We ran DFT (PBEsol) on S substituting for Sc at the Σ3 (112)[1-10] symmetric tilt grain boundary in L12 Al3Sc (0.61 at/nm² of solute) (remark: not checked against measurements) and found that its segregation energy from the same sort of site in bulk Al3Sc (negative if bound) at the most stable site is -1.87 eV.